Calculated properties

| Compound | Space group | Case | Method | Remark | Result |
|---|---|---|---|---|---|
| Al vacancy at the 180° domain wall on (10$\bar{1}$0) in wurtzite AlN | - | zigzag inversion domain wall IDB*, defect charge -3, one defect in every 93 Å² of wall plane, wall held planar throughout its motion | LDA on r²SCAN+rVV10 geometries | not checked against measurements; uncorrected for its images' field, which can attract the wall | domain-wall step barrier through the defect, easier direction 1.500 eV; activation energy of the single wall step that crosses the defect, taken in the harder direction 2.488 eV; maximum cumulative energy rise as the domain wall passes the defect, easier direction 3.681 eV; maximum cumulative energy rise as the domain wall passes the defect, harder direction 3.840 eV |
| splitting of chemisorbed CH$_3$CH into adsorbed CH$_3$C and a hydrogen adatom on Si-terminated WSi$_2$(112) with the tetragonal structure | - | - | harmonic transition-state theory on optB88-vdW//rev-vdW-DF2 | the same calculation in rev-vdW-DF2 missed its lab check on barriers | log10 of the site-normalized backward rate constant in s⁻¹ at unit coverages, 300 °C 3.3 |
| diamond cubic Si | Fd-3m | Se on Si's site next to a vacancy of Si, charge +1, spin 1/2, about Cs symmetry, nucleus: Si with 3 Si at 2.34 Å, with the most spin | DD-PBE0 on HSE06 geometries | - | Voronoi spin population of the atom 0.485 electrons |
| amorphous InGaZnO$_4$ (a-InGaZnO$_4$) | - | Ga atom (bonded to 5 O; 3.38 Å from the defect) at an O vacancy holding one H (charge +1; as H on metal; the missing O was bonded to 1 In, 1 Ga and 1 Zn; nearest metals Ga at 1.7 Å, Zn at 2.1 Å, In at 2.3 Å, Zn at 2.8 Å and Zn at 3.0 Å) | r²SCAN | such values missed their lab check; a learned potential made the glass | gallium-71 quadrupolar coupling C_Q 18.8 MHz; electric-field-gradient (EFG) asymmetry η 0.28 |
| amorphous SiO$_2$ with 4.1 OH/nm² | - | H2O adsorbed on a full inhibitor layer of bis(dimethylamino)dimethylsilane (bound by SiMe2(NMe2)2 + H* → SiC4H12N* + C2H7N; 2.1 per nm²), cell footprint 1.45 nm², gas pressure set to 10 Pa | transition-state theory on HSE06-D3(BJ)//r²SCAN+rVV10 | r2SCAN+rVV10 missed its lab check on layers' densities and losses; one patch of a glass that a learned potential made; the slab has a lower form | log₁₀ of the equilibrium fractional surface coverage of the undissociated molecule at 250 °C, reactions excluded -7.3 |
| electron-attachment-induced dissociation of gaseous ZnS into S⁻ and a neutral zinc atom | - | - | PBE0-D3(BJ)//ωB97X-D3(BJ) | not checked against measurements | 0 K thermochemical threshold energy -0.66 eV |
| wurtzite GaN | P63mc | vacancy of Ga, charge -1, spin 1, about Cs symmetry, nucleus: Ga with 4 N at 1.86 to 1.97 Å, 3.87 Å from the atom with the most spin | DD-PBE0 on HSE06 geometries | the isotropic part lacks core polarization | isotropic hyperfine parameter a(⁶⁹Ga) -8.24 MHz; b(⁶⁹Ga) (axial hf term, A∥ = a + 2b) 0.17 MHz |
| Ta | Im$\bar{3}$m, no. 229 | O hopping between interstitial positions, highest saddle point along the three-dimensional migration path, O with 4 Ta in its first coordination shell | r²SCAN | - | QTAIM atomic charge q(O) -1.34 e; V$_{Bader}$(O) 9.0 Å³ |
| otherwise H-covered Ge(001)-2×1 with its in-plane lattice constant strained by −1.5% | - | reaction Cl* + H* → HCl(g) (recombinative desorption) at the two atoms of one dimer (Ge-Cl and Ge-H), lateral cell area of 2.48 nm² | r²SCAN+rVV10 | - | transition-state interatomic distance of the Cl–H bond made in the reaction 1.38 angstrom; d(Ge–H) at the TS (bond cleaved) 2.18 angstrom; d(Ge–Cl) at the TS (bond cleaved) 2.70 angstrom; lower bound on the imaginary mode frequency at the first-order saddle point 65 cm⁻¹ |
| I-doped ZnO (P63mc, 6.25% of O sites substituted, 2.6×10²¹ cm⁻³) | - | periodic neutral impurities, r2SCAN lattice of the undoped host, spin-orbit coupling neglected | LAK on r²SCAN geometries | not checked against measurements; the mass is rough, as the band is strongly mixed | band velocity renormalization v/v$_{undoped}$ at the Fermi surface (corrected for Brillouin-zone folding) 0.96 |
| the reaction N2H4* → NH2NH* + H* on Ru(0001) precovered with 1.9 (EtCp) per nm² | - | 1.59 nm² cell | RPBE//rev-vdW-DF2 | any barrier to entering the layer is left out | E$_{TS}$ − E(gas-phase reactant) 1.14 eV |
| parallel bilayer of CdI2-type ZnCl2 on H-MoTe2 in AbA CaB stacking | - | atomic planes listed from the bottom, A/B/C for anions, layers strained to share one in-plane unit cell | r²SCAN+rVV10 | not checked against measurements | total energy minus that of the AbA BcA-stacked structure 9.07 meV per unit cell; spacing of the atomic planes bounding the van der Waals gap 3.485 angstrom; electrostatic potential jump from the vacuum below to the vacuum above 143.8 mV; wavenumber of the rigid-layer breathing mode 28.8 cm⁻¹; transferred electron density Δn (bottom layer → top layer) -3.19 ×10¹² cm⁻² |
| F on O's site in amorphous Ga-Zn oxide (Ga:Zn = 1:1) | - | at an O site originally bonded to Ga at 1.83 Å, Zn at 1.97 Å, Zn at 2.07 Å, Zn at 2.31 Å, Fermi level at the conduction band minimum, against ½F2 and ½O2 | DD-PBE0 | a learned potential made the glass; not checked against measurements; one site in one model | E^f (q = +1) 0.25 eV; E^f (q = -1) 0.00 eV |
| amorphous mixed oxide of indium, gallium and zinc in the atomic proportions 1:3:6 | - | O atom (bonded to 1 Ga and 3 Zn at 1.89 to 2.16 Å), melt-quench model no. 1, without defects | LAK on r²SCAN geometries | such values missed their lab check; a learned potential made the glass | ¹⁷O quadrupole coupling constant (C_Q) -2.00 MHz |
| HfO$_2$/SiO$_2$ gate stack on Si$_{0.75}$Ge$_{0.25}$(001) biaxially strained to Si | - | Si atom (bonded to 1 O at 1.61 Å, 1 Si at 2.29 Å and 1 Ge at 2.31 Å; 0.0 Å from the defect's centre; 0.9 Å into the Si0.75Ge0.25 from the Si0.75Ge0.25/SiO2 interface at the channel's upper face) at a Si dangling bond (backed by one Ge, one O and one Si) (charge +1; 0.9 Å into the Si0.75Ge0.25 from the Si0.75Ge0.25/SiO2 interface at the channel's upper face) in a stack | HSE | one small model of the interface; the alloy is an ordered stand-in | ground-state intrinsic atomic orbital charge q$_{IAO}$ of Si 0.85 e |
| N_O in a-Ga$_2$O$_3$ | - | at an O site with original Ga–O bond lengths of 1.83, 1.91 and 1.92 Å | DD-PBE0 | a learned potential made the glass; not checked against measurements, and a related check on crystals missed; one site in one model | O vacancy filling energy relative to ½N$_2$ (q = 0 empty, q = -1 filled, E$_F$ at the CBM, negative if exothermic) -1.74 eV; O vacancy filling energy relative to ½N$_2$ (q = +2 empty, q = -1 filled, E$_F$ at the CBM, negative if exothermic) -4.20 eV |